Simulation summary

crystal & symmetry & system & functional & remark & result \\
\hline
dissociation of gaseous SbH₂⁺ into SbH and H⁺ & - & - & ωB97M-V//ωB97X-D3(BJ) & not checked against measurements & D(0 K) 7.45 eV \\
α-quartz SiO₂ & P3₂21 & substitutional carbon on the silicon site complexed with a vacant silicon site (C_Si–Va_Si), charge -3, spin 1/2, about C1 symmetry, nucleus: O with 1 Si at 1.58 Å, 2.26 Å from the atom with the most spin & HSE06 hybrid DFT & HSE06, which gave the structure, may spread the hole too far & ¹⁷O isotropic hyperfine coupling constant -133 MHz; anisotropic part b of the ¹⁷O hyperfine interaction (A∥ = a_iso + 2b) -53.9 MHz; nuclear quadrupole coupling constant of ¹⁷O -5.64 MHz; ηQ 0.70; Voronoi spin population of the atom 0.345 electrons; integrated s spin density inside the atomic PAW sphere 0.018 electrons \\
the reaction SiC* → C* + Si* on Ir(211) & - & - & RPBE//rev-vdW-DF2 & - & activation energy (Ea) relative to the adsorbed reactant state 0.30 eV \\
fluorinated rutile GeO2(110), with 5.6 terminal F and 5.6 bridging F per nm² & - & etch step *GeF2 + HCl(g) → *GeF2-Cl + H (on 1 O) (HCl splitting its H-Cl bond), at a site with one Ge that starts bonded to O at 1.84, O at 1.84, O at 1.86, O at 1.86, F at 1.92 and F at 1.92 Å, 1.07 nm² cell & r²SCAN+rVV10 & sensitive to the slab's thickness; charges from the smooth valence density & net Bader charge on the atoms originating from the gas at the transition state 0.26 e \\
tetragonal Al₂Cu & I4/mcm & C_i-O_i defect pair, θ phase structure, 96-site supercell, 4.61 Å apart, sharing no host neighbours, C beside 4 Al, O beside 4 Al & r2SCAN meta-GGA & not checked against measurements & binding energy (positive for attraction) -0.050 eV \\
non-crystalline InGaZnO₄ formed by cooling at 270 kelvin per picosecond & - & Ga atom (bonded to 4 O; 2.67 Å from the defect) at an O vacancy (charge +2; the missing O was bonded to 2 Ga and 1 Zn; nearest metals Ga at 2.1 Å, Ga at 2.7 Å, Zn at 2.7 Å, Ga at 3.4 Å and Zn at 3.9 Å) & HSE06 on r²SCAN geometries & such values missed their lab check; a learned potential made the glass & NQCC C_Q for Ga-71 -24.2 MHz \\
Zn-Si co-doped wurtzite AlN with 12.5% Zn and 12.5% Si on the cation sites & - & stress-free, one quasi-random Al36Zn6Si6N48 cell & r2SCAN meta-GGA & the same calculation in r2SCAN+rVV10 missed its lab check & ε∞ perpendicular to c 4.39; high-frequency dielectric constant parallel to the c axis 4.59 \\
diamond (C) & - & substitutional molybdenum atom (Mo_C), neutral, 2 unpaired electrons & r2SCAN meta-GGA & - & off-centre shift of molybdenum relative to the lattice site 0.00 Å \\
O(2×2)/Ru(0001) surface with hcp-site O at 1/4 ML coverage & - & surface Ru atom (bonded to 9 Ru, and to F of the adsorbate; 1.2 Å below the adsorbate-free surface's top heavy atom) beside intact adsorbed SiMe3F, coverage 0.99 per nm² & r²SCAN ΔSCF on r²SCAN+rVV10 geometries & its lab check passed, but had no case like this & ruthenium 3d5/2 electron binding energy below the Fermi level after calibration against a single experimental peak 279.64 eV; XPS chemical shift of Ru 3d5/2 from the substrate component -0.36 eV; Ru 3d5/2 initial-state shift vs. the substrate line -0.31 eV; core-hole screening contribution to the Ru 3d5/2 BE shift relative to the substrate signal -0.05 eV \\
tetragonal BiBa₂ & I4/mmm & r2SCAN structure & HSE06 + Boltzmann transport with a constant mean free path & not checked against measurements; without dispersion, so weakly bound layers or chains may lie too far apart & transverse ordinary magnetoresistance Δρ/ρ0 (three-axis mean, B × mean free path = 100 T·nm) 5.6 %; transverse ordinary magnetoresistance Δρ/ρ0 (three-axis mean, B × mean free path = 1000 T·nm) 120 %; longitudinal orbital magnetoresistance Δρ/ρ at Bℓ = 100 T nm, averaged over three axes 3.4 %; longitudinal orbital magnetoresistance Δρ/ρ at Bℓ = 1000 T nm, averaged over three axes 37 % \\
reaction MoCl₅(NCO)(g) → MoCl₄(NCO)(g) + Cl(g) & - & - & r²SCAN-D4//ωB97X-D3(BJ) & not checked against measurements & 0 K bond dissociation energy 1.81 eV \\
gas-phase dissociative ionization e⁻ + Ir(C5Me5)(C2H4) → Ir(C2H4)⁺ + C5Me5 + 2 e⁻ & - & - & ωB97M-V//ωB97X-D3(BJ) & not checked against measurements & 0 K thermochemical threshold energy 11.48 eV \\
In-Gd co-doped wurtzite AlN with 4.17% In and 4.17% Gd on the cation sites & - & stress-free, one quasi-random Al44In2Gd2N48 cell & HSE06 hybrid DFT & the same calculation in r2SCAN+rVV10 missed its lab check & electromechanical coupling coefficient k_t² 7.2 % \\
Mg-Ti co-doped wurtzite AlN with 25% Mg and 25% Ti on the cation sites & - & stress-free, one quasi-random Al24Mg12Ti12N48 cell & HSE06 hybrid DFT & not checked against measurements & a 3.229 Å; c lattice parameter 5.013 Å \\
zincblende SiC & - & nitrogen in an interstitial position (Nᵢ), neutral, 1 unpaired electron, 1e20 defects/cm³ & r²SCAN + T-matrix and Boltzmann transport & this method missed its lab check; leaves out scattering by the defect's spin or reorientation; may not be converged in the phonon mesh & lattice thermal conductivity reduction at room temperature 51 %; 1/κ_defective − 1/κ_pristine at room temperature 2.1 m K/kW \\
pristine Si(100) with tilted dimers in a p(2×2) arrangement & - & reaction BCl3 → BCl2* + Cl*, 1.18 nm² cell & HSE06-D3(BJ)//r²SCAN+rVV10 & not checked against measurements & final-state energy with products adsorbed, relative to reactants at infinite separation -2.45 eV \\
amorphous In-Ga-Zn-O (In:Ga:Zn = 2:1:2) & - & Zn atom (with a share of the trapped electrons; neighbours O at 1.96, 1.99 and 2.30 Å; nearest metal Zn at 2.42 Å; 3.77 Å from the defect) at interstitial H (charge -1; as a hydroxyl; nearest metals Zn at 2.6 Å, In at 2.7 Å, In at 2.7 Å, In at 2.8 Å and Zn at 3.0 Å) & HSE06 on r²SCAN geometries & such values missed their lab check; a learned potential made the glass; metals trap two of the electrons, and in HSE06 such forms are almost never as stable as charge +1; includes a lasting rearrangement of the glass & QCC C_Q for Zn-67 29.2 MHz; asymmetry parameter η of the electric field gradient tensor 0.48 \\
beta-Si₃N₄ & - & substitutional aluminum on the silicon site (Al_Si), in its lowest form at each charge & DD-r²SCAN & not checked against measurements & acceptor ionization energy (0/−) 1.14 eV; pressure coefficient of the (0/-1) charge transition level with respect to the valence band edge -2 meV/GPa; pressure coefficient of the (0/-1) transition level relative to the conduction band, as depth below the CBM 16 meV/GPa \\
monoclinic HfO2 & P21/c & Fe on Hf's site, charge -1, 5 unpaired electrons & r2SCAN meta-GGA & - & separation between the iron atom and each of its 2 nearest oxygen atoms 1.96 Å; stretching force constant between iron and each of its 2 nearest oxygen atoms 4.4 eV/Å²; 3rd shortest Fe–O interatomic distance 2.08 Å; Fe–O stretching force constant for the 3rd nearest O atom 1.6 eV/Å²; separation between iron and its 4th closest neighboring oxygen atom 2.15 Å; spring constant along the line from iron to the 4th closest oxygen atom -0.5 eV/Å² \\
bare bixbyite In₂O₃(111) surface & - & ligand transfer O* + Hacac → O-H* + acac*, which hands acac to a top In atom (originally bonded to 5 O), 1.78 nm² cell & r²SCAN+rVV10 & - & QTAIM charge of the reacting In atom in the transition state 1.93 e; QTAIM charge of the reacting H atom in the transition state 0.65 e \\
Si on Ga's site near the interface of Si3N4 on the polar faces of GaN & - & 5.9 Å into the GaN from interface 1, the Ga face, (0001), of GaN against Si3N4, at a site bonded to 4 N & HISS & one site in one model; shallow levels aren't counted & stable charge state for EF from EV to EC in GaN 1 e \\
gaseous MnBr(CO)4⁺ & - & sextet, cation of: bromotetracarbonylmanganese & ωB97X-D3(BJ) & - & Hirshfeld charge of the manganese atom 0.35 e; Hirshfeld charge of the bromine atom -0.19 e; Hirshfeld charge per carbonyl ligand 0.21 e; Hirshfeld spin population on the Mn atom 4.53; Hirshfeld spin population on the Br atom 0.21; Hirshfeld α − β electron population per carbonyl ligand 0.07 \\
splitting of Ti(HI)NI* into TiNI* + HI* on the mixed nitrogen/titanium-terminated TiN(100) surface & - & - & optB88-vdW//rev-vdW-DF2 & the same calculation in rev-vdW-DF2 missed its lab check; the top lies below the separated reactants or products & activation energy (Ea) relative to the adsorbed reactant state 0.39 eV \\
gas-phase dissociation Co(SiCl3)(CO)⁺ (rearranged) → Co(CO)⁺ + SiCl3 & - & - & ωB97M-V//ωB97X-D3(BJ) & not checked against measurements & D(0 K) 2.17 eV \\
gas-phase dissociative ionization e⁻ + Ti(OtBu) → Ti⁺ + OtBu + 2 e⁻ & - & - & PBE0-D3(BJ)//ωB97X-D3(BJ) & not checked against measurements; a ground state's spin is unsure & 0 K thermochemical threshold energy 10.47 eV \\
wurtzite Al0.67Sc0.33N with Y on 8.33% of the cation sites & - & (0001) film at 0% biaxial strain, one quasi-random Al28Sc16Y4N48 cell, single domain & DFT-LDA & not checked against measurements & piezoelectric tensor element e33 2.94 C m⁻²; piezoelectric tensor element e31 -0.82 C m⁻²; piezoelectric tensor element e15 -0.29 C m⁻²; e31,f -3.16 C m⁻² \\
gas-phase reaction WCl5(NCO) → WCl5 + NCO & - & - & a collision-limit estimate on ωB97M-V//PBE0-D3(BJ) & not checked against measurements; spin-orbit coupling is treated only roughly & upper limit of log10 k∞ (k∞ in s⁻¹) at 200 °C -5.0; upper limit of log10 k∞ (k∞ in s⁻¹) at 300 °C -0.8; upper limit of log10 k∞ (k∞ in s⁻¹) at 400 °C 2.1 \\
β-Ga₂O₃ & - & substitutional nitrogen on the oxygen site complexed with substitutional nitrogen on the oxygen site (N_O–N_O), charge 0, at a 3-fold site of O, C2h symmetry, atom: the other of the defect's two N, with 1 N and 3 Ga as neighbours & RPBE at r²SCAN's lattice & - & Einstein frequency along the stiffest axis (all other atoms fixed) 659 cm-1 \\
gaseous IrCp(SMe2) & - & name: (cyclopentadienyl)(dimethyl sulfide)iridium & ωB97X-D3(BJ) & a ground state's spin is unsure & shortest centre–ligand Ir–C bond distance 2.142 Å; longest Ir–C distance from the central atom to a ligand 2.250 Å; Ir-S internuclear distance 2.086 Å; ∠Cp–Ir–S 178 degrees \\
baddeleyite (ZrO₂) & - & substitutional nitrogen on the oxygen site (N_O), threefold O site, charge -1, no free-carrier scattering, averaged over directions & HSE06 (partly with r²SCAN force constants) + T-matrix and Boltzmann transport & the same calculation in r2SCAN missed its lab check on dopants that give free carriers; the defect's scattering is probably a little low; the host's anharmonic force constants fit less well than usual & critical defect concentration for a 10% drop in κL at room temperature 5.4e+20 cm⁻³ \\
vacancy-compensated Sc-doped Hf₀.₅Zr₀.₅O₂ (monoclinic, P21/c) with 6.25% Sc on cation sites and 1.56% vacancies on O sites & - & clamped to the polar phase's (111) plane at -2% biaxial strain, in its own lowest orientation, one quasi-random Hf15Zr15Sc2O63 cell & HSE06 on r²SCAN+rVV10 geometries & not checked against measurements; the monoclinic phase is strongly distorted & computed energy band gap (counting any defect levels) 5.3 eV \\
Cu₂O (111) surface, no adsorbates & - & top Cu atom (originally bonded to 1 O) carrying 1 acac (the surface has 1 H on its O atoms), 1.24 nm² cell & r²SCAN+rVV10 & - & atoms-in-molecules (AIM) Bader charge of Cu 0.69 e; Σq_Bader over the ligands -0.74 e; outward atomic displacement of Cu 0.57 Å; shortest bond length between the Cu atom and the surface 1.91 Å; number of bonds still linking the Cu atom to the surface 1 \\